Calculated properties

rev-vdW-DF2 gives the reaction Ni(CH3CH(CH3)NC(CH3)NC(CH3)CH3)(iPr-amd)* → Ni(iPr-amd)* + CH3CH(CH3)NC(CH3)NC(CH3)CH3* on Al-terminated Ni2Al3(10-11) (iPr-amd: N,N'-diisopropylacetamidinate) (remark: the saddle has no imaginary mode on a rigid slab) a Ni-N separation at the saddle point for the dissociating bond of 2.31 Å, a net QTAIM charge on the adsorbate in the transition state of -3.65 e and a zero-point vibrational energy correction to the forward reaction barrier of -0.01 eV.